Calculated properties

| formula | symmetry | system | theory | calculated band gap [eV] | measured |
|---|---|---|---|---|---|
| LiRuF6 | R-3 | - | r2SCAN meta-GGA | 1.89 | - |
| Ti2PtRuSi2 | Pmn21 | - | TASK | 0.00 | - |
| Cd2STe | P-4m2 | +2.4% axial strain in the [100] direction | HSE06 hybrid DFT | 1.33 | - |
| Ca3Zn5O8 | P3m1 | - | evGW0@PBEsol | 2.84 | - |
| BeZnTe2 | P3m1 | (0001) in-plane biaxial strain of -2.25% | M05 | 3.16 | - |
| anatase hafnium oxide | - | - | r2SCAN0 | 7.30 | HfO2 (phase not stated): band gap = 5.6 eV |
| NbPd | Pmma | constrained to the VPd lattice | r2SCAN meta-GGA | 0.00 | - |
| CdZnS2 | P-4m2 | - | GW (G0W0 from HSE06) | 2.97 | - |
| Ta | Im-3m | -1.5% biaxial strain in the (111) plane, other dimensions held | optB86b-vdW | 0.00 | unstrained Ta (Im-3m): band gap = 0 eV (a metal, no gap) |
| InB3N4 | P-43m | - | DFT-LDA | 3.45 | - |
| hcp Mg | P63/mmc | -3.6% uniaxial strain along [11-20], other dimensions held | HSE06 hybrid DFT | 0.00 | unstrained Mg (hex, P63/mmc): band gap = 0 eV (a metal, no gap) |
| Sr2SCl2 | P-3m1 | constrained to the Ca2SCl2 lattice | HSE06+D3 | 4.45 | - |
| BeHg2Zn2Se5 | I-4m2 | -1.2% uniaxial strain along [100] | N12-SX | 1.34 | - |
| Au2AgZn | P4/mmm | at p = 9 GPa | HISS | 0.00 | - |
| LiBeZrAu | F-43m | - | r2SCAN meta-GGA | 1.09 | - |
| MnPd2Sn | Fm-3m | - | DFT-LDA | 0.00 | - |
| SnGe8Pb3 | Pmm2 | - | HSEsol | 0.00 | - |
| Mo3SnS7Te | P3m1 | - | HSE06+D3(BJ) | 0.00 | - |
| seleninyl fluoride | P21/m | at p = 4 GPa | vdW-DF3-opt1 | 3.30 | - |
| CsBe4As3 | P4/mmm | - | TPSS | 0.60 | - |
| GeSi3O8 | P-4 | - | AM05 | 5.06 | - |
| CoNiP | P4/nmm | - | DFT-LDA | 0.00 | - |
| RhNi2Sn | P4/mmm | - | optB88-vdW | 0.00 | - |
| Ti2SSe3 | P-1 | - | rev-vdW-DF2 | 0.00 | - |